DFT results

gaseous Zr(NMe2)(OH)2⁺, singlet, cation of: (dimethylamido)dihydroxozirconium by ωB97X-D3(BJ) → Hirshfeld charge on the Zr atom 1.16 e, Hirshfeld charge on the dimethylamido ligand 0.10 e, Hirshfeld charge on each hydroxo ligand -0.13 e